Calculated properties

* Mg3Rh5Si2 (P4/mbm, no. 127): r2SCAN mean atomic volume 15 Å^3/atom
* Li3Fe2Cl8 (C2/m, no. 12): r²SCAN+U mean atomic volume 22 Å^3/atom
* ordered Ba0.5Ca0.5Mg3 (Amm2, no. 38): r2SCAN mean atomic volume 30 Å^3/atom
* Zr3C2Sb (P63/mmc): r2SCAN mean atomic volume 16 Å^3/atom